Simulation summary

compound	symmetry	case	theory	result
PdGeSeS2	C2/m	holes	HSE06 with spin–orbit coupling	Seebeck coefficient at room temperature and a carrier concentration of 1e+18 cm⁻³ 507 uV/K; Seebeck coefficient at room temperature and a carrier concentration of 1e+19 cm⁻³ 311 uV/K; Seebeck coefficient at room temperature and a carrier concentration of 1e+20 cm⁻³ 136 uV/K; Seebeck coefficient at room temperature and a carrier concentration of 1e+21 cm⁻³ 32 uV/K
Mg3NF3	Pm-3m	-	DFT (r2SCAN)	mean Mg on-site force constant 174 N/m; mean N on-site force constant 270 N/m; mean F on-site force constant 94 N/m